Relaxed structures from a DFT study of these cases:
- B on Si's site with added H near the interface of nitrided SiO2 on 4H-SiC(11-20)
- B on Si's site near the interface of nitrided SiO2 on 4H-SiC(11-20)

They can include metastable forms and reference structures, such as a clean host or a free molecule. Learned potentials proposed many of the starting structures, and made any amorphous part.

A periodic cell (BC68H5N12O60Si106), relaxed in r2SCAN:
252
Lattice="10.6618 0 0 0 10.0772 0 0.2082 1.0451 27.3764" pbc="T T T"
Si 2.632 0.175 0.605
C 2.721 2.135 0.566
Si 0.945 2.885 0.642
Si 8.013 0.405 0.732
Si 9.947 5.39 0.687
Si 6.195 7.819 0.719
C 6.3 9.693 0.707
Si 6.264 2.857 0.788
Si 4.585 5.29 0.783
Si 0.931 7.846 0.778
N 7.85 2.155 0.913
N 0.873 4.648 0.857
N 6.209 4.61 0.903
N 4.62 7.042 0.912
N 10.005 7.14 0.905
N 1.002 9.609 0.856
C 0.038 2.132 2.138
C 8.931 4.671 2.129
C 3.616 9.663 2.133
Si 0.072 0.243 2.177
Si 5.373 0.267 2.206
Si 3.58 2.749 2.208
Si 8.908 2.781 2.181
C 3.579 4.646 2.225
Si 1.816 5.277 2.209
Si 7.161 5.288 2.205
C 1.871 7.158 2.226
C 7.201 7.175 2.161
Si 3.642 7.757 2.215
Si 8.976 7.803 2.188
C 8.959 9.704 2.162
C 5.345 2.15 2.25
Si 2.716 0.222 3.717
Si 8.066 0.252 3.741
C 2.691 2.122 3.732
Si 0.915 2.756 3.728
Si 9.818 5.287 3.733
Si 6.295 7.802 3.744
C 0.935 9.691 3.746
C 6.283 9.695 3.735
C 8.061 2.155 3.755
Si 6.268 2.771 3.77
C 0.931 4.649 3.754
C 6.282 4.665 3.766
Si 4.491 5.278 3.769
C 4.513 7.179 3.773
C 9.826 7.188 3.757
Si 0.954 7.798 3.762
Si 0.058 0.243 5.289
Si 5.392 0.242 5.28
C 0.047 2.137 5.281
C 5.379 2.138 5.295
Si 3.597 2.755 5.282
Si 8.936 2.765 5.295
C 3.601 4.645 5.296
C 8.936 4.655 5.28
Si 1.823 5.277 5.292
Si 7.161 5.287 5.299
C 1.838 7.174 5.296
C 7.171 7.181 5.29
Si 3.617 7.8 5.299
Si 8.946 7.804 5.295
C 3.611 9.69 5.27
C 8.942 9.692 5.283
C 2.714 2.137 6.826
C 8.046 2.14 6.834
Si 0.938 2.76 6.823
Si 6.268 2.765 6.832
C 0.939 4.649 6.83
C 6.272 4.654 6.836
Si 4.493 5.281 6.833
Si 9.827 5.284 6.824
C 4.5 7.177 6.837
C 9.832 7.178 6.831
Si 0.947 7.8 6.831
Si 6.277 7.802 6.833
C 0.944 9.689 6.832
C 6.275 9.69 6.819
Si 2.72 10.32 6.821
Si 8.052 10.323 6.824
C 5.379 2.141 8.363
C 10.712 2.136 8.365
Si 3.603 2.763 8.371
Si 8.935 2.76 8.372
C 8.937 4.649 8.364
C 3.604 4.651 8.368
Si 1.828 5.282 8.366
Si 7.162 5.285 8.372
C 1.833 7.176 8.364
C 7.168 7.177 8.374
Si 3.612 7.803 8.374
Si 8.943 7.799 8.368
C 3.607 9.692 8.363
C 8.943 9.689 8.363
Si 5.386 10.322 8.357
Si 10.718 10.319 8.377
C 2.711 2.139 9.918
C 8.042 2.136 9.912
Si 0.932 2.757 9.908
Si 6.265 2.765 9.9
C 0.937 4.646 9.903
C 6.272 4.657 9.91
Si 4.498 5.287 9.9
Si 9.82 5.277 9.905
C 4.508 7.182 9.905
C 9.826 7.172 9.908
Si 0.952 7.797 9.904
Si 6.285 7.802 9.926
C 0.946 9.687 9.927
C 6.278 9.689 9.881
Si 2.724 10.318 9.914
Si 8.052 10.318 9.901
C 5.383 2.136 11.428
C 10.703 2.132 11.447
C 8.917 4.645 11.449
C 3.625 4.663 11.441
Si 1.84 5.272 11.431
C 1.858 7.178 11.424
Si 8.927 7.804 11.437
C 8.943 9.691 11.44
Si 5.407 10.299 11.424
Si 8.915 2.744 11.463
Si 3.598 2.767 11.459
Si 7.14 5.314 11.452
C 7.126 7.219 11.518
Si 3.66 7.802 11.464
C 3.61 9.698 11.454
Si 10.715 10.309 11.477
B 6.274 7.836 12.848
Si 9.848 5.278 12.95
C 6.292 9.58 12.929
C 2.671 2.146 13.043
C 8.012 2.105 13.037
Si 0.896 2.725 13.011
Si 6.251 2.75 12.976
C 0.936 4.628 12.981
C 6.266 4.64 13.014
Si 4.506 5.325 12.989
C 4.681 7.216 12.992
C 9.881 7.166 12.963
Si 1.013 7.791 12.977
Si 2.711 10.337 13.003
Si 8.039 10.266 12.991
C 0.951 9.679 13.082
N 2.069 7.103 14.22
N 7.248 7.208 14.247
N 10.574 2.014 14.329
N 5.241 2.109 14.259
N 3.514 4.631 14.308
N 9.01 9.589 14.346
Si 5.362 10.402 14.335
Si 7.223 5.343 14.432
Si 1.901 5.376 14.405
Si 3.66 7.823 14.434
Si 8.962 7.85 14.408
Si 8.981 2.753 14.526
Si 3.663 2.869 14.462
C 8.982 4.672 14.535
C 3.654 9.682 14.472
Si 10.602 10.34 14.561
H 6.732 7.553 15.063
H 3.156 10.024 15.388
O 6.341 10.03 15.57
O 0.904 5.194 15.715
O 9.58 7.118 15.747
H 8.405 2.275 15.803
O 6.452 5.037 15.812
Si 9.962 5.509 15.907
O 4.269 7.345 15.88
O 3.153 2.534 15.994
O 0.435 9.902 16.082
O 4.144 4.703 17.13
Si 5.721 5.084 17.239
Si 6.377 10.025 17.158
Si 3.33 3.332 17.409
O 9.525 5.064 17.401
Si 4.62 7.624 17.432
O 5.114 9.148 17.649
O 7.749 9.335 17.596
O 6.406 1.44 17.718
Si 0.517 9.988 17.715
O 5.818 6.592 17.805
O 0.361 1.459 18.12
O 1.893 3.58 18.076
O 6.41 4.014 18.224
O 1.941 9.474 18.286
O 3.376 7.355 18.422
O 4.222 2.52 18.504
O 10.066 9.147 18.56
Si 5.832 2.577 18.689
Si 0.93 2.67 19.009
Si 9.858 5.031 18.983
Si 8.515 9.281 19.012
O 0.418 6.055 19.308
Si 2.724 8.519 19.338
O 10.31 3.549 19.441
O 7.877 8.025 19.799
O 8.601 5.496 19.903
O 8.263 10.592 19.938
O 3.941 9.289 20.066
O 6.314 2.331 20.193
O 1.795 2.161 20.273
O 1.771 7.912 20.498
Si 0.646 6.789 20.739
Si 8.419 6.866 20.773
Si 7.202 1.21 20.955
O 9.888 7.404 21.233
O 6.138 10.156 21.447
Si 4.555 9.777 21.474
Si 2.34 1.835 21.745
O 3.735 1.041 21.82
O 1.026 5.709 21.89
O 7.453 6.627 22.035
O 8.045 1.969 22.114
O 1.171 0.97 22.472
O 4.303 8.593 22.544
O 2.645 3.165 22.624
O 9.678 4.115 22.641
O 6.997 4.221 22.942
Si 8.321 3.279 23.038
Si 0.176 5.155 23.16
Si 6.833 5.798 23.299
O 5.297 6.31 23.561
Si 4.938 7.888 23.848
O 10.173 6.365 23.971
O 6.394 8.534 24.061
Si 1.021 10.844 24.071
Si 2.316 3.394 24.194
O 1.204 4.548 24.24
O 10.132 10.721 24.439
O 1.91 9.59 24.525
O 8.582 2.788 24.566
O 7.687 5.986 24.672
O 1.645 2.062 24.818
O 7.558 10.526 25.019
O 3.6 3.748 25.09
Si 9.096 6.661 25.119
O 4.007 8.227 25.141
O 8.886 8.261 25.051
Si 8.893 1.336 25.197
Si 7.431 8.937 25.205
Si 2.848 9.177 25.776
Si 4.041 3.997 26.623
O 9.537 6.126 26.582
O 6.906 8.401 26.629
O 3.39 10.496 26.617
O 9.169 1.323 26.783
O 5.594 3.478 26.833
H 0.41 3.62 26.783
O 4.111 5.625 26.848
O 1.884 8.373 26.799
H 5.969 11.084 27.193

A periodic cell (BC68H5N12O60Si106), relaxed in r2SCAN:
252
Lattice="10.6618 0 0 0 10.0772 0 0.2082 1.0451 27.3764" pbc="T T T"
Si 2.638 0.178 0.604
C 2.727 2.139 0.565
Si 0.952 2.889 0.641
Si 8.02 0.41 0.727
Si 9.953 5.393 0.686
Si 6.201 7.824 0.717
C 6.307 9.697 0.702
Si 6.271 2.862 0.785
Si 4.591 5.295 0.782
Si 0.937 7.849 0.779
N 7.857 2.16 0.908
N 6.216 4.615 0.9
N 0.879 4.652 0.854
N 4.626 7.047 0.909
N 10.011 7.143 0.9
N 1.008 9.613 0.852
C 0.045 2.136 2.135
C 8.937 4.676 2.127
C 3.623 9.668 2.13
Si 0.079 0.247 2.175
Si 5.38 0.272 2.204
C 5.352 2.155 2.248
Si 3.587 2.754 2.207
Si 8.915 2.786 2.179
C 3.586 4.651 2.223
Si 1.823 5.282 2.207
Si 7.168 5.293 2.203
C 1.877 7.162 2.224
C 7.208 7.18 2.158
Si 3.649 7.762 2.214
Si 8.982 7.808 2.185
C 8.966 9.71 2.156
Si 2.724 0.228 3.716
Si 8.074 0.258 3.737
C 2.699 2.128 3.731
Si 0.923 2.762 3.727
Si 9.826 5.293 3.731
Si 6.302 7.808 3.742
C 0.943 9.696 3.743
C 6.291 9.7 3.731
C 8.069 2.16 3.752
Si 6.276 2.777 3.768
C 0.939 4.654 3.751
C 6.289 4.671 3.764
Si 4.499 5.284 3.767
C 4.521 7.185 3.77
C 9.834 7.194 3.753
Si 0.961 7.803 3.761
Si 0.066 0.249 5.287
Si 5.4 0.249 5.277
C 0.056 2.143 5.279
C 5.387 2.145 5.294
Si 3.606 2.761 5.281
Si 8.944 2.772 5.293
C 3.609 4.651 5.294
C 8.944 4.661 5.277
Si 1.831 5.283 5.29
Si 7.169 5.294 5.298
C 1.846 7.181 5.293
C 7.179 7.188 5.286
Si 3.626 7.807 5.297
Si 8.954 7.81 5.292
C 3.619 9.696 5.268
C 8.95 9.699 5.278
C 2.723 2.144 6.825
C 8.054 2.148 6.831
Si 0.947 2.768 6.822
Si 6.277 2.773 6.832
C 0.947 4.656 6.827
C 6.28 4.662 6.834
Si 4.502 5.288 6.832
Si 9.835 5.291 6.822
C 4.509 7.184 6.834
C 9.841 7.185 6.826
Si 0.956 7.807 6.828
Si 6.286 7.809 6.831
C 0.953 9.696 6.829
C 6.284 9.698 6.816
Si 2.729 10.327 6.819
Si 8.061 10.33 6.821
C 5.389 2.149 8.364
C 10.722 2.144 8.363
Si 3.613 2.771 8.37
Si 8.944 2.77 8.37
C 3.613 4.659 8.366
C 8.946 4.657 8.361
Si 1.837 5.29 8.364
Si 7.171 5.294 8.371
C 1.844 7.184 8.36
C 7.178 7.186 8.369
Si 3.622 7.809 8.374
Si 8.952 7.807 8.364
C 3.617 9.7 8.36
C 8.952 9.697 8.357
Si 0.066 10.327 8.373
Si 5.395 10.33 8.353
C 2.722 2.146 9.917
C 8.052 2.147 9.91
Si 0.943 2.766 9.906
Si 6.276 2.778 9.902
C 0.946 4.655 9.901
C 6.282 4.667 9.909
Si 4.508 5.296 9.9
Si 9.829 5.287 9.903
C 4.52 7.19 9.905
C 9.839 7.181 9.9
Si 0.963 7.804 9.901
Si 6.298 7.808 9.928
C 0.956 9.695 9.923
C 6.288 9.698 9.875
Si 2.733 10.325 9.91
Si 8.063 10.329 9.894
C 10.715 2.14 11.445
C 5.395 2.151 11.438
C 3.631 4.671 11.44
C 8.926 4.656 11.446
Si 1.847 5.281 11.43
C 1.874 7.187 11.419
Si 8.938 7.807 11.433
C 8.953 9.7 11.429
Si 5.417 10.311 11.412
Si 3.609 2.779 11.456
Si 8.928 2.761 11.458
Si 7.148 5.327 11.455
C 7.139 7.227 11.508
Si 3.678 7.804 11.469
C 3.621 9.704 11.452
Si 10.724 10.318 11.47
C 9.903 7.182 12.95
B 6.333 7.808 12.912
C 6.311 9.599 12.915
C 2.685 2.148 13.039
C 8.028 2.125 13.032
Si 0.902 2.735 13.011
Si 6.275 2.774 12.986
C 0.941 4.634 12.978
C 6.274 4.663 13.023
Si 4.516 5.33 12.99
Si 9.85 5.297 12.951
C 4.691 7.218 13.003
Si 1.016 7.795 12.969
Si 2.709 10.339 12.992
Si 8.061 10.289 12.975
C 0.955 9.687 13.078
N 2.068 7.103 14.214
N 7.246 7.276 14.225
N 10.576 2.028 14.329
N 5.27 2.077 14.29
N 3.52 4.624 14.31
N 9.004 9.603 14.338
Si 5.331 10.394 14.255
Si 1.901 5.375 14.404
Si 7.211 5.482 14.432
Si 3.657 7.804 14.436
Si 8.915 7.838 14.382
Si 8.985 2.793 14.522
Si 3.667 2.865 14.459
C 8.974 4.709 14.532
C 3.654 9.674 14.47
Si 10.596 10.348 14.552
H 6.691 8.8 15.203
H 3.163 10.034 15.382
O 6.347 9.712 15.533
O 0.908 5.201 15.717
O 9.584 7.137 15.728
H 8.406 2.298 15.793
O 6.436 5.032 15.784
Si 9.961 5.533 15.894
O 4.203 7.332 15.911
O 3.141 2.51 15.978
O 0.442 9.905 16.073
O 4.136 4.672 17.126
Si 5.72 5.047 17.203
Si 6.363 9.917 17.195
Si 3.315 3.306 17.392
O 9.53 5.08 17.395
O 6.314 1.392 17.5
Si 4.582 7.546 17.455
O 7.763 9.317 17.612
O 5.101 9.077 17.682
Si 0.531 9.958 17.701
O 5.792 6.536 17.826
O 0.359 1.416 18.148
O 1.883 3.549 18.066
O 6.419 3.94 18.147
O 1.957 9.441 18.27
O 4.211 2.469 18.467
O 3.358 7.304 18.471
O 10.088 9.089 18.536
Si 5.825 2.507 18.577
Si 0.927 2.645 19.011
Si 9.86 5.015 18.972
Si 8.555 9.225 19.021
O 0.418 6.035 19.318
O 10.303 3.528 19.424
Si 2.712 8.497 19.353
O 7.88 7.974 19.776
O 8.6 5.457 19.905
O 8.313 10.529 19.953
O 6.347 2.207 20.052
O 3.93 9.274 20.072
O 1.803 2.161 20.277
O 1.744 7.915 20.513
Si 0.637 6.772 20.747
Si 8.412 6.824 20.773
Si 7.219 1.161 20.924
O 9.873 7.377 21.237
O 6.146 10.124 21.432
Si 4.556 9.766 21.474
Si 2.355 1.831 21.746
O 3.757 1.043 21.81
O 1.027 5.695 21.897
O 7.436 6.607 22.029
O 8.02 1.976 22.069
O 1.191 0.958 22.471
O 2.658 3.159 22.628
O 9.664 4.109 22.621
O 4.3 8.59 22.55
O 6.981 4.209 22.937
Si 8.308 3.27 23.015
Si 10.829 5.136 23.158
Si 6.823 5.785 23.302
O 5.289 6.301 23.564
Si 4.938 7.881 23.853
O 10.167 6.347 23.969
O 6.397 8.52 24.056
Si 1.032 10.832 24.07
Si 2.319 3.384 24.197
O 1.186 4.518 24.237
O 10.141 10.715 24.43
O 8.578 2.77 24.537
O 1.917 9.576 24.524
O 7.684 5.972 24.669
O 1.662 2.046 24.82
O 8.887 8.249 25.042
O 7.565 10.515 25.002
O 3.599 3.757 25.09
Si 9.093 6.649 25.119
O 4.014 8.223 25.147
Si 8.897 1.327 25.185
Si 7.434 8.928 25.199
Si 2.855 9.174 25.78
Si 4.046 4.002 26.624
O 9.538 6.122 26.582
O 6.911 8.402 26.627
O 3.396 10.497 26.616
O 9.168 1.327 26.77
O 5.6 3.484 26.83
H 0.418 3.623 26.781
O 4.117 5.631 26.846
O 1.89 8.371 26.801
H 5.973 11.088 27.189

A periodic cell (BC68H5N12O60Si106, charge +1, net moment 1 μB), relaxed in r2SCAN:
252
Lattice="10.6618 0 0 0 10.0772 0 0.2082 1.0451 27.3764" pbc="T T T"
Si 2.638 0.169 0.596
C 2.728 2.128 0.561
Si 0.953 2.877 0.632
Si 8.02 0.396 0.723
Si 9.955 5.383 0.676
Si 6.199 7.813 0.706
C 6.306 9.686 0.701
Si 6.272 2.85 0.776
Si 4.591 5.283 0.773
Si 0.938 7.84 0.767
N 7.857 2.147 0.908
N 0.879 4.64 0.851
N 6.215 4.602 0.895
N 4.626 7.034 0.908
N 10.013 7.133 0.898
N 1.009 9.602 0.852
C 0.046 2.124 2.133
C 8.938 4.664 2.122
C 3.622 9.656 2.129
Si 0.078 0.236 2.168
Si 5.379 0.26 2.197
C 5.352 2.143 2.243
Si 3.587 2.741 2.198
Si 8.916 2.774 2.171
C 3.586 4.638 2.219
Si 1.823 5.269 2.198
Si 7.169 5.281 2.191
C 1.877 7.15 2.219
C 7.208 7.168 2.15
Si 3.648 7.75 2.206
Si 8.983 7.796 2.176
C 8.966 9.697 2.157
Si 2.723 0.215 3.709
Si 8.073 0.244 3.73
C 2.699 2.114 3.728
C 8.068 2.146 3.749
Si 0.923 2.748 3.718
C 0.939 4.641 3.748
Si 9.826 5.279 3.72
C 9.834 7.179 3.749
Si 6.301 7.794 3.727
C 0.943 9.682 3.742
C 6.29 9.686 3.73
Si 6.276 2.763 3.757
C 6.289 4.656 3.757
Si 4.498 5.27 3.757
C 4.52 7.171 3.768
Si 0.961 7.79 3.75
Si 0.065 0.235 5.279
Si 5.398 0.234 5.269
C 0.055 2.129 5.277
C 5.386 2.129 5.288
Si 3.605 2.746 5.271
Si 8.944 2.756 5.283
C 3.608 4.636 5.291
C 8.944 4.646 5.272
Si 1.831 5.268 5.28
Si 7.169 5.277 5.282
C 1.846 7.166 5.29
C 7.18 7.172 5.275
Si 3.624 7.792 5.288
Si 8.954 7.795 5.28
C 3.618 9.681 5.271
C 8.95 9.684 5.279
C 2.721 2.128 6.825
C 8.054 2.131 6.829
Si 0.945 2.752 6.813
Si 6.276 2.754 6.816
C 0.947 4.64 6.825
C 6.279 4.643 6.823
Si 4.502 5.271 6.821
Si 9.835 5.274 6.81
C 4.509 7.169 6.835
C 9.842 7.168 6.821
Si 0.956 7.791 6.818
Si 6.284 7.794 6.804
C 0.953 9.68 6.832
C 6.282 9.681 6.818
Si 2.727 10.312 6.814
Si 8.06 10.314 6.814
C 7.179 7.165 8.342
Si 8.958 7.789 8.35
Si 5.392 10.315 8.348
C 5.384 2.126 8.353
C 10.721 2.127 8.363
Si 3.611 2.755 8.359
Si 8.943 2.751 8.36
C 3.612 4.644 8.365
C 8.945 4.64 8.357
Si 1.837 5.272 8.354
Si 7.169 5.269 8.35
C 1.85 7.167 8.357
Si 3.621 7.793 8.366
C 3.615 9.683 8.374
C 8.95 9.677 8.362
Si 0.064 10.311 8.367
C 2.721 2.136 9.923
C 8.049 2.122 9.906
Si 6.27 2.742 9.879
Si 0.938 2.751 9.9
C 0.948 4.638 9.9
C 6.272 4.626 9.886
Si 4.506 5.276 9.892
Si 9.832 5.264 9.891
C 4.516 7.175 9.918
C 9.867 7.162 9.884
Si 0.981 7.788 9.89
Si 6.282 7.802 9.871
C 0.955 9.679 9.931
C 6.283 9.681 9.891
Si 2.726 10.318 9.909
Si 8.063 10.308 9.893
C 7.282 7.103 11.262
C 5.389 2.123 11.426
C 10.711 2.12 11.445
C 8.934 4.617 11.439
C 3.629 4.67 11.448
Si 1.839 5.265 11.427
Si 7.161 5.254 11.407
C 1.876 7.174 11.431
Si 8.994 7.798 11.414
C 8.941 9.684 11.449
Si 5.414 10.285 11.431
Si 8.923 2.729 11.452
Si 3.609 2.772 11.453
Si 3.673 7.794 11.477
C 3.621 9.691 11.485
Si 10.721 10.308 11.471
Si 6.258 2.786 12.947
Si 9.835 5.279 12.946
C 8.002 2.108 13.031
Si 0.877 2.723 13.014
C 0.926 4.619 12.975
C 6.26 4.664 12.984
Si 4.503 5.323 13
C 9.888 7.171 12.955
Si 0.997 7.784 12.969
C 6.266 9.58 12.994
Si 8.047 10.272 13.008
Si 2.692 10.372 12.952
C 2.673 2.146 13.057
C 4.667 7.233 13.062
C 0.974 9.678 13.105
B 6.155 7.925 13.309
N 7.219 7.232 14.104
N 5.231 2.171 14.245
N 2.017 7.091 14.23
N 10.553 2.019 14.328
N 3.488 4.643 14.312
N 9.002 9.595 14.344
Si 5.405 10.527 14.346
Si 1.857 5.358 14.412
Si 7.193 5.438 14.398
Si 8.877 7.847 14.382
Si 8.958 2.78 14.527
Si 3.645 2.903 14.479
C 8.951 4.697 14.519
Si 3.583 7.747 14.491
C 3.617 9.668 14.648
Si 10.581 10.345 14.576
H 2.714 10.123 15.099
O 6.329 10.141 15.591
O 0.861 5.198 15.713
O 9.507 7.123 15.719
H 4.07 9.659 15.666
H 8.382 2.294 15.8
O 6.423 5.053 15.764
Si 9.913 5.526 15.905
O 4.175 7.279 15.92
O 3.171 2.519 16.004
O 0.455 9.905 16.076
O 4.156 4.692 17.116
Si 5.737 5.071 17.212
Si 6.375 10.012 17.181
Si 3.338 3.333 17.428
O 9.496 5.086 17.4
Si 4.609 7.573 17.455
O 5.071 9.126 17.551
O 7.73 9.3 17.602
Si 0.522 9.981 17.724
O 6.387 1.4 17.789
O 5.827 6.572 17.803
O 0.382 1.455 18.111
O 1.892 3.582 18.064
O 6.434 3.989 18.175
O 1.947 9.439 18.266
O 4.229 2.534 18.527
O 3.387 7.326 18.467
O 10.056 9.149 18.546
Si 5.841 2.585 18.717
Si 0.928 2.675 19.007
Si 9.848 5.041 18.983
Si 8.51 9.278 19.021
O 0.412 6.06 19.305
O 10.299 3.55 19.413
Si 2.726 8.511 19.354
O 7.872 8.028 19.812
O 8.594 5.499 19.905
O 8.26 10.603 19.925
O 3.952 9.296 20.046
O 6.338 2.373 20.217
O 1.792 2.17 20.267
O 1.763 7.92 20.507
Si 0.642 6.788 20.744
Si 8.416 6.865 20.785
Si 7.212 1.223 20.961
O 9.885 7.406 21.233
O 6.139 10.168 21.426
Si 4.559 9.783 21.465
Si 2.338 1.838 21.742
O 3.734 1.044 21.801
O 1.026 5.703 21.886
O 7.45 6.623 22.041
O 8.062 1.96 22.123
O 1.173 0.967 22.463
O 4.31 8.593 22.527
O 2.645 3.167 22.618
O 9.686 4.108 22.64
O 7.003 4.214 22.943
Si 8.329 3.276 23.045
Si 0.18 5.15 23.162
Si 6.831 5.79 23.304
O 5.296 6.306 23.557
Si 4.942 7.886 23.837
O 10.171 6.362 23.964
O 6.397 8.534 24.046
Si 1.021 10.841 24.062
Si 2.318 3.392 24.19
O 1.212 4.551 24.241
O 10.133 10.714 24.429
O 1.913 9.588 24.517
O 8.59 2.787 24.573
O 7.685 5.981 24.675
O 1.643 2.06 24.81
O 8.888 8.258 25.047
O 7.56 10.524 25.017
O 3.607 3.738 25.083
Si 9.096 6.658 25.114
O 4.012 8.227 25.129
Si 8.898 1.329 25.193
Si 7.432 8.934 25.193
Si 2.853 9.174 25.764
Si 4.049 3.989 26.613
O 9.542 6.12 26.576
O 6.903 8.394 26.617
O 3.396 10.491 26.612
O 9.179 1.31 26.78
O 5.601 3.469 26.827
H 0.414 3.611 26.777
O 4.116 5.617 26.842
O 1.892 8.367 26.791
H 5.976 11.079 27.187
